First-principles data

When one Ag atom on free-standing monolayer h-BN with a six-atom hole (one ring) is calculated with r2SCAN+rVV10 (remark: not checked against measurements; the atom falls into the opening, which then holds it; leaving the opening costs more), the trans-sheet penetration energy barrier measured from the as-landed position is 0.00 eV.
When one Na atom on a free-standing pristine TaS₂ monolayer with the trigonal prismatic 1H structure is calculated with rev-vdW-DF2 (remark: not checked against measurements), the trans-sheet penetration energy barrier measured from the as-landed position is 5.85 eV.
When lone platinum atom on a free-standing one-layer 1T-HfS₂ membrane with two S vacancies, one in each face and as near each other as possible is calculated with rev-vdW-DF2 on r2SCAN+rVV10 geometries (remark: not checked against measurements; leaving the opening costs more), the trans-sheet penetration energy barrier measured from the as-landed position is 1.41 eV.
We ran HSE06+rVV10 on r2SCAN+rVV10 geometries on one W atom on free-standing monolayer 1H-MoSe2 with two neighbouring empty Se columns (remark: not checked against measurements; a trap on the path costs more to leave; leaving the opening costs more) and found that its trans-sheet penetration energy barrier measured from the as-landed position is 0.83 eV.
When a single Cs adatom on suspended graphene with a tetravacancy made by removing one C atom and its three neighbours, each of its 6 edge atoms terminated by one H is calculated with RPBE on r2SCAN+rVV10 geometries (remark: not checked against measurements), the trans-sheet penetration energy barrier measured from the as-landed position is 3.07 eV.
When one Sb adatom on freestanding monolayer h-BN with a ring vacancy of six atoms whose 6 edge atoms each bear one H is calculated with HSE06+rVV10 on r2SCAN+rVV10 geometries (remark: not checked against measurements; assumes that the spin changes freely), the trans-sheet penetration energy barrier measured from the as-landed position is 1.85 eV.
When one Ta atom on an unsupported 1H-MoS₂ monolayer in which a single Mo is replaced with Re is calculated with HSE06+rVV10 on r2SCAN+rVV10 geometries (remark: not checked against measurements), the trans-sheet penetration energy barrier measured from the as-landed position is 2.31 eV.
We ran HSE06+rVV10 on r2SCAN+rVV10 geometries on single tungsten adatom on suspended monolayer PtSe₂ (1T polytype) without defects (remark: not checked against measurements) and found that its trans-sheet penetration energy barrier measured from the as-landed position is 0.65 eV and its Eb for penetration through the sheet, from the most stable site is 0.91 eV.
We ran r2SCAN+rVV10 on one Fe atom on free-standing monolayer 1H-MoS2 with two neighbouring S vacancies in the upper face (remark: not checked against measurements; assumes that the spin changes freely) and found that its top-to-bottom penetration barrier (Eb) from the as-landed adsorbed state is 3.13 eV and its through-layer migration barrier for an atom landing on the lower face, relative to its landing site is 1.67 eV.
We ran rev-vdW-DF2 on r2SCAN+rVV10 geometries on a single Ti adatom on suspended graphene with one C vacancy, biaxially stretched by 6% (remark: not checked against measurements; leaving the opening costs more) and found that its trans-sheet penetration energy barrier measured from the as-landed position is 2.01 eV.
We ran RPBE on rev-vdW-DF2 geometries on one Au atom on free-standing monolayer 1H-TaS2 with one S vacancy in the upper face (remark: not checked against measurements) and found that its top-to-bottom penetration barrier (Eb) from the as-landed adsorbed state is 4.29 eV and its through-layer migration barrier for an atom landing on the lower face, relative to its landing site is 4.29 eV.
When single Li atom on suspended single-layer 1T-HfSe₂ with one V_Se in the top face is calculated with RPBE on r2SCAN+rVV10 geometries (remark: not checked against measurements; may not be converged; a trap on the path costs more to leave), the top-to-bottom penetration barrier (Eb) from the as-landed adsorbed state is 1.23 eV and the through-layer migration barrier for an atom landing on the lower face, relative to its landing site is 1.65 eV.
When one Mg atom on a free-standing 1H-TaS₂ monolayer with a top-bottom S vacancy pair at the closest possible separation is calculated with r2SCAN+rVV10 on rev-vdW-DF2 geometries (remark: not checked against measurements; noisy, as this method makes the sheet falsely magnetic), the trans-sheet penetration energy barrier measured from the as-landed position is 2.33 eV.
When single Cs adatom on freestanding single-layer h-BN with an N-centred tetravacancy (central N and its three neighbours removed) is calculated with RPBE on r2SCAN+rVV10 geometries (remark: not checked against measurements; leaving the opening costs more), the trans-sheet penetration energy barrier measured from the as-landed position is 1.93 eV.
When Sb/1H-MoS₂ free-standing monolayer with two adjacent top-face S monovacancies (one Sb atom) is calculated with rev-vdW-DF2 on r2SCAN+rVV10 geometries (remark: not checked against measurements), the top-to-bottom penetration barrier (Eb) from the as-landed adsorbed state is 6.29 eV and the through-layer migration barrier for an atom landing on the lower face, relative to its landing site is 3.67 eV.
When a single K atom on free-standing graphene with a three-atom vacancy is calculated with RPBE on r2SCAN+rVV10 geometries (remark: not checked against measurements), the trans-sheet penetration energy barrier measured from the as-landed position is 4.80 eV.
When single tantalum adatom on suspended monolayer HfSe₂ (1T polytype) without defects is calculated with rev-vdW-DF2 on r2SCAN+rVV10 geometries (remark: not checked against measurements), the trans-sheet penetration energy barrier measured from the as-landed position is 1.30 eV.
We ran rev-vdW-DF2 on r2SCAN+rVV10 geometries on one Ru atom on a free-standing 1H-MoSe₂ monolayer with a top-bottom Se vacancy pair at the closest possible separation (remark: not checked against measurements; leaving the opening costs more) and found that its trans-sheet penetration energy barrier measured from the as-landed position is 1.17 eV.
We ran rev-vdW-DF2 on r2SCAN+rVV10 geometries on one Fe atom on a free-standing pristine WSe₂ monolayer with the trigonal prismatic 1H structure (remark: not checked against measurements; the saddle is unconfirmed; assumes that the spin changes freely) and found that its trans-sheet penetration energy barrier measured from the as-landed position is 0.93 eV.
When one Ca atom on free-standing pristine hexagonal bilayer SiO2 is calculated with r2SCAN+rVV10 (remark: not checked against measurements), the trans-sheet penetration energy barrier measured from the as-landed position is 1.60 eV.
When one Mg atom on free-standing monolayer 1H-NbS2 with one S vacancy in the upper face is calculated with rev-vdW-DF2 (remark: not checked against measurements), the top-to-bottom penetration barrier (Eb) from the as-landed adsorbed state is 2.32 eV and the through-layer migration barrier for an atom landing on the lower face, relative to its landing site is 2.32 eV.
When isolated nickel atom on a free-standing hexagonal BN monolayer with a single boron vacancy is calculated with rev-vdW-DF2 on r2SCAN+rVV10 geometries (remark: not checked against measurements; leaving the opening costs more), the trans-sheet penetration energy barrier measured from the as-landed position is 0.86 eV.
We ran RPBE on r2SCAN+rVV10 geometries on one Bi atom on a free-standing pristine MoS₂ monolayer with the trigonal prismatic 1H structure (remark: not checked against measurements; assumes that the spin changes freely) and found that its trans-sheet penetration energy barrier measured from the as-landed position is 7.87 eV.
When Pd on pristine free-standing 1L h-BN (single atom) is calculated with rev-vdW-DF2 on r2SCAN+rVV10 geometries (remark: not checked against measurements), the trans-sheet penetration energy barrier measured from the as-landed position is 6.71 eV.
We ran RPBE on r2SCAN+rVV10 geometries on an isolated Ni atom on unsupported graphene with a 21.8° tilt GB made up of five- and seven-membered rings (remark: not checked against measurements) and found that its trans-sheet penetration energy barrier measured from the as-landed position is 3.64 eV.
When single Al atom on freestanding pristine graphene is calculated with rev-vdW-DF2 on r2SCAN+rVV10 geometries (remark: not checked against measurements), the trans-sheet penetration energy barrier measured from the as-landed position is 8.41 eV.
When single Mo atom on unsupported graphene with a six-carbon pore, one hexagon in size, whose 6 pore-edge atoms are substituted by O is calculated with r2SCAN+rVV10 (remark: not checked against measurements), the trans-sheet penetration energy barrier measured from the as-landed position is 0.10 eV and the Eb for penetration through the sheet, from the most stable site is 1.78 eV.
We ran RPBE on r2SCAN+rVV10 geometries on single Cu atom on free-standing monolayer 1H-WSe₂ with a V_WSe3 vacancy complex (one W and three neighbouring Se, cut from the upper face) (remark: not checked against measurements; leaving the opening costs more) and found that its top-to-bottom penetration barrier (Eb) from the as-landed adsorbed state is 0.00 eV and its through-layer migration barrier for an atom landing on the lower face, relative to its landing site is 0.01 eV.
We ran RPBE on r2SCAN+rVV10 geometries on one W atom on free-standing monolayer 1T-SnS2 with two S vacancies, one in each face and as close as they can be (remark: not checked against measurements; a trap on the path costs more to leave) and found that its trans-sheet penetration energy barrier measured from the as-landed position is 1.12 eV.
When one Nb atom on free-standing pristine monolayer 1H-TaS2 is calculated with RPBE on rev-vdW-DF2 geometries (remark: not checked against measurements), the trans-sheet penetration energy barrier measured from the as-landed position is 2.99 eV.
When single tin adatom on suspended monolayer ZrS₂ (1T polytype) without defects is calculated with HSE06+rVV10 on r2SCAN+rVV10 geometries (remark: not checked against measurements; assumes that the spin changes freely), the trans-sheet penetration energy barrier measured from the as-landed position is 3.83 eV.
When Mn/1H-WSe₂ free-standing monolayer with two adjacent top-face Se monovacancies (one Mn atom) is calculated with rev-vdW-DF2 on r2SCAN+rVV10 geometries (remark: not checked against measurements), the top-to-bottom penetration barrier (Eb) from the as-landed adsorbed state is 2.93 eV and the through-layer migration barrier for an atom landing on the lower face, relative to its landing site is 0.32 eV.